First-principles data

According to r2SCAN+rVV10, a surface Si atom (bonded to 3 N, and to O of the adsorbate; 0.2 Å below the adsorbate-free surface's top heavy atom) beside intact adsorbed N2O on bare β-Si3N4(0001) (coverage 0.67 per nm²) (remark: the surface is metastable, as it has a lower form) has a min. Si-N bond distance of 1.72 Å, a maximum bond distance r_max(Si–N) of 1.76 Å and a d(Si–O_ads) of 1.69 Å.